With ωB97X-D3(BJ), we obtain for gaseous VH4 (name: vanadium tetrahydride) a r(V-H) (center to ligand) of 1.630 angstrom, a θ_min(H–V–H) of 101 deg and a maximum H–V–H valence angle of 114 deg.